Calculated properties

Crystal  Theory  Remark  low-frequency dielectric constant
non-crystalline B45N45C10 (1.925 g/cm3)  r²SCAN  a learned potential made the glass  7.02